Computed values

Formula	System	Theory	Remark	C_Q(¹⁷O) [MHz]
amorphous In-Ga-Zn oxide (In:Ga:Zn = 1:4:1)	O atom (bonded to 1 In and 2 Ga; 3.42 Å from the defect) at interstitial H (charge +1; as a hydroxyl; nearest metals Ga at 2.3 Å, Ga at 2.4 Å, Ga at 2.7 Å, Ga at 3.0 Å and Ga at 3.0 Å)	HSE06 on r2SCAN geometries	such values missed their lab check; a learned potential made the glass	5.75
amorphous In-Ga-O with In:Ga = 1:5	O atom (bonded to 3 Ga; 3.87 Å from the defect) at an O vacancy holding one H (charge -1; as H on metal; the missing O was bonded to 3 Ga; nearest metals Ga at 2.0 Å, Ga at 2.2 Å, Ga at 2.2 Å, Ga at 3.4 Å and In at 3.5 Å)	HSE06 on r2SCAN geometries	such values missed their lab check; a learned potential made the glass; it may ionize in a larger cell; metals trap two of the electrons, and in HSE06 such forms are almost never as stable as charge +1	6.10